DFT results

Crystal, Case, Theory, Remark, ΔE_rxn (species adsorbed separately) [eV]
the reaction Ru(cymene)* → Ru* + cymene* on Ru(10-11), cymene: p-cymene, rev-vdW-DF2, this method puts whole depositions too far uphill, -0.30
the reaction Mo(CO)6* + O* → Mo(CO)5* + CO2* on Mo(110), -, r2SCAN+rVV10//rev-vdW-DF2, this method puts whole depositions too far uphill, 0.20